Simulation summary

We ran r²SCAN on polar orthorhombic (Pca21) HfO2 ((001) film at +3% biaxial strain, single domain, axis 1 the long one and 3 along the polarization as counted from fluorite) (remark: not checked against measurements) and found that its piezoelectric constant e33 is -2.70 C/m², its piezoelectric constant e31 is -5.03 C/m², its piezoelectric constant e32 is -2.48 C/m², its piezoelectric constant e15 is -1.00 C/m² and its piezoelectric constant e24 is 0.13 C/m². We ran r2SCAN+rVV10 on wurtzite-type AlN with lutetium substituted on 33.3% of the cation sites ((0001) film at -3% biaxial strain, one quasi-random Al32Lu16N48 cell, single domain) (remark: not checked against measurements) and found that its piezoelectric constant e33 is 1.31 C/m², its piezoelectric constant e31 is -0.75 C/m², its piezoelectric constant e15 is -0.58 C/m² and its piezoelectric constant e31,f of a clamped film is -1.35 C/m². We ran DFT-LDA on wurtzite-type AlN with boron substituted on 16.7% of the cation sites ((0001) film at -2% biaxial strain, one quasi-random Al40B8N48 cell, single domain) (remark: not checked against measurements; linear only in small strains; functionals disagree widely) and found that its piezoelectric constant e33 is 0.80 C/m². We ran r2SCAN+rVV10 on wurtzite-type GaN with indium substituted on 33.3% of the cation sites ((0001) film at -3% biaxial strain, one quasi-random Ga32In16N48 cell, single domain) (remark: not checked against measurements) and found that its piezoelectric constant e33 is 0.61 C/m², its piezoelectric constant e31 is -0.78 C/m², its piezoelectric constant e15 is -0.54 C/m² and its piezoelectric constant e31,f of a clamped film is -0.96 C/m². We ran GGA-PBEsol on wurtzite AlN co-doped with Ca (12.5% of cation sites) and Hf (12.5% of cation sites) (stress-free, one quasi-random Al36Ca6Hf6N48 cell, single domain) (remark: not checked against measurements) and found that its piezoelectric constant e33 is 2.04 C/m², its piezoelectric constant e31 is -0.69 C/m², its piezoelectric constant e15 is -0.30 C/m² and its piezoelectric constant e31,f of a clamped film is -1.75 C/m². When wurtzite-type ZnO with beryllium substituted on 25% of the cation sites ((0001) film at -1% biaxial strain, one quasi-random Zn36Be12O48 cell, single domain) is calculated with DFT-LDA (remark: not checked against measurements), the piezoelectric constant e33 is 1.00 C/m², the piezoelectric constant e31 is -0.70 C/m², the piezoelectric constant e15 is -0.51 C/m² and the piezoelectric constant e31,f of a clamped film is -1.14 C/m². When polar orthorhombic (Pca21) HfO2 with Mg on 3.12% of the cation sites and compensating vacancies on 1.56% of the O sites ((111) film at -3% biaxial strain, one quasi-random Hf31MgO63 cell, single domain, axis 1 the long one and 3 along the polarization as counted from fluorite) is calculated with r2SCAN+rVV10 (remark: not checked against measurements), the piezoelectric constant e33 is -1.93 C/m², the piezoelectric constant e31 is -0.99 C/m², the piezoelectric constant e32 is -1.58 C/m², the piezoelectric constant e15 is -0.12 C/m² and the piezoelectric constant e24 is 0.70 C/m². When wurtzite AlN co-doped with Ca (16.7% of cation sites) and Si (16.7% of cation sites) (stress-free, one quasi-random Al32Ca8Si8N48 cell, single domain) is calculated with HSE (remark: not checked against measurements; functionals disagree widely), the piezoelectric constant e33 is 0.79 C/m². When Pca2₁ ZrO2 with La on 6.25% and Ta on 6.25% of the cation sites ((001) film at -2% biaxial strain, one quasi-random Zr28La2Ta2O64 cell, single domain, axis 1 the long one and 3 along the polarization as counted from fluorite) is calculated with GGA-PBEsol (remark: not checked against measurements), the piezoelectric constant e33 is -1.14 C/m², the piezoelectric constant e31 is -0.82 C/m², the piezoelectric constant e32 is -1.65 C/m², the piezoelectric constant e15 is -0.02 C/m² and the piezoelectric constant e24 is 1.03 C/m². We ran DFT-LDA on wurtzite GaN with Mg on 16.7% of the cation sites and Zr on 16.7% of the cation sites ((0001) film at +2% biaxial strain, one quasi-random Ga32Mg8Zr8N48 cell, single domain) (remark: not checked against measurements) and found that its piezoelectric constant e33 is 2.62 C/m², its piezoelectric constant e31 is -0.42 C/m², its piezoelectric constant e15 is -0.20 C/m² and its piezoelectric constant e31,f of a clamped film is -1.84 C/m². When wurtzite-type AlN with ytterbium substituted on 16.7% of the cation sites (stress-free, one quasi-random Al40Yb8N48 cell, single domain) is calculated with r2SCAN+rVV10 (remark: not checked against measurements), the piezoelectric constant e33 is 1.86 C/m², the piezoelectric constant e31 is -0.72 C/m², the piezoelectric constant e15 is -0.34 C/m² and the piezoelectric constant e31,f of a clamped film is -1.50 C/m². When wurtzite AlN co-doped with Ga (8.33% of cation sites) and Gd (8.33% of cation sites) (stress-free, one quasi-random Al40Ga4Gd4N48 cell, single domain) is calculated with GGA-PBEsol (remark: not checked against measurements), the piezoelectric constant e33 is 1.56 C/m², the piezoelectric constant e31 is -0.59 C/m², the piezoelectric constant e15 is -0.39 C/m² and the piezoelectric constant e31,f of a clamped film is -1.15 C/m². We ran GGA-PBEsol on Pca2₁ ZrO2 with Ga on 3.12% and Ta on 3.12% of the cation sites (stress-free, one quasi-random Zr30GaTaO64 cell, single domain, axis 1 the long one and 3 along the polarization as counted from fluorite) (remark: not checked against measurements) and found that its piezoelectric constant e33 is -1.67 C/m², its piezoelectric constant e31 is -1.95 C/m², its piezoelectric constant e32 is -1.95 C/m², its piezoelectric constant e15 is -0.31 C/m² and its piezoelectric constant e24 is 0.83 C/m². When wurtzite AlN co-doped with Ca (8.33% of cation sites) and Si (8.33% of cation sites) (stress-free, one quasi-random Al40Ca4Si4N48 cell, single domain) is calculated with HSE (remark: not checked against measurements), the piezoelectric constant e33 is 1.51 C/m², the piezoelectric constant e31 is -0.53 C/m², the piezoelectric constant e15 is -0.37 C/m² and the piezoelectric constant e31,f of a clamped film is -1.05 C/m². When cobalt-doped ZrO2 in the polar Pca2_1 phase, Co on 6.25% of cation sites with compensating V_O on 3.12% of O sites (stress-free, one quasi-random Zr30Co2O62 cell, single domain, axis 1 the long one and 3 along the polarization as counted from fluorite) is calculated with GGA-PBEsol (remark: not checked against measurements), the piezoelectric constant e33 is -1.30 C/m², the piezoelectric constant e31 is -1.42 C/m², the piezoelectric constant e32 is -1.77 C/m², the piezoelectric constant e15 is -0.21 C/m² and the piezoelectric constant e24 is 0.65 C/m². When wurtzite AlN co-doped with Ga (16.7% of cation sites) and Y (16.7% of cation sites) (stress-free, one quasi-random Al32Ga8Y8N48 cell, single domain) is calculated with DFT-LDA (remark: not checked against measurements), the piezoelectric constant e33 is 1.82 C/m², the piezoelectric constant e31 is -0.70 C/m², the piezoelectric constant e15 is -0.42 C/m² and the piezoelectric constant e31,f of a clamped film is -1.47 C/m². We ran r2SCAN+rVV10 on polar orthorhombic (Pca21) HfO2 with La on 3.12% of the cation sites and Nb on 3.12% of the cation sites (stress-free, one quasi-random Hf30LaNbO64 cell, single domain, axis 1 the long one and 3 along the polarization as counted from fluorite) (remark: not checked against measurements) and found that its piezoelectric constant e33 is -1.51 C/m², its piezoelectric constant e31 is -1.82 C/m², its piezoelectric constant e32 is -1.50 C/m², its piezoelectric constant e15 is -0.25 C/m² and its piezoelectric constant e24 is 0.68 C/m². When Ce-substituted Pca2₁ Hf0.5Zr0.5O2, 3.12% of cation sites (stress-free, one quasi-random Zr16Hf15CeO64 cell, single domain, axis 1 the long one and 3 along the polarization as counted from fluorite) is calculated with r²SCAN (remark: not checked against measurements), the piezoelectric constant e33 is -1.43 C/m², the piezoelectric constant e31 is -1.88 C/m², the piezoelectric constant e32 is -1.68 C/m², the piezoelectric constant e15 is -0.28 C/m² and the piezoelectric constant e24 is 0.68 C/m². We ran GGA-PBEsol on Pca2₁ Hf0.5Zr0.5O2 with Gd on 3.12% and Ta on 3.12% of the cation sites (stress-free, one quasi-random Hf15Zr15GdTaO64 cell, single domain, axis 1 the long one and 3 along the polarization as counted from fluorite) (remark: not checked against measurements) and found that its piezoelectric constant e33 is -1.49 C/m², its piezoelectric constant e31 is -1.67 C/m², its piezoelectric constant e32 is -1.60 C/m², its piezoelectric constant e15 is -0.25 C/m² and its piezoelectric constant e24 is 0.74 C/m². When wurtzite AlN co-doped with Mg (8.33% of cation sites) and Ti (8.33% of cation sites) ((0001) film at 0% biaxial strain, one quasi-random Al40Mg4Ti4N48 cell, single domain) is calculated with r²SCAN (remark: not checked against measurements), the piezoelectric constant e33 is 1.77 C/m², the piezoelectric constant e31 is -0.57 C/m², the piezoelectric constant e15 is -0.25 C/m² and the piezoelectric constant e31,f of a clamped film is -1.22 C/m². When polar orthorhombic (Pca21) ZrO2 with Ge on 6.25% of the cation sites and uncompensated vacancies on 3.12% of the O sites (stress-free, one quasi-random Zr30Ge2O62 cell, single domain, axis 1 the long one and 3 along the polarization as counted from fluorite) is calculated with HSE (remark: not checked against measurements; functionals disagree widely), the piezoelectric constant e33 is -1.34 C/m². We ran GGA-PBEsol on w-AlN with 8.33% P on the anion sublattice (stress-free, Al48P4N44 cell, single domain) (remark: not checked against measurements) and found that its piezoelectric constant e33 is 1.60 C/m², its piezoelectric constant e31 is -0.53 C/m², its piezoelectric constant e15 is -0.31 C/m² and its piezoelectric constant e31,f of a clamped film is -1.00 C/m². When aluminum-doped HfO2 in the polar Pca2_1 phase, Al on 6.25% of cation sites with compensating V_O on 1.56% of O sites ((001) film at -2% biaxial strain, one quasi-random Hf30Al2O63 cell, single domain, axis 1 the long one and 3 along the polarization as counted from fluorite) is calculated with r²SCAN (remark: not checked against measurements), the piezoelectric constant e33 is -0.58 C/m², the piezoelectric constant e31 is -1.00 C/m², the piezoelectric constant e32 is -1.45 C/m², the piezoelectric constant e15 is -0.13 C/m² and the piezoelectric constant e24 is 0.96 C/m². When polar orthorhombic (Pca21) HfO2 with Sr on 6.25% of the cation sites and compensating vacancies on 3.12% of the O sites (stress-free, one quasi-random Hf30Sr2O62 cell, single domain, axis 1 the long one and 3 along the polarization as counted from fluorite) is calculated with DFT-LDA (remark: not checked against measurements), the piezoelectric constant e33 is -1.47 C/m², the piezoelectric constant e31 is -1.03 C/m², the piezoelectric constant e32 is -1.55 C/m², the piezoelectric constant e15 is -0.17 C/m² and the piezoelectric constant e24 is 0.54 C/m².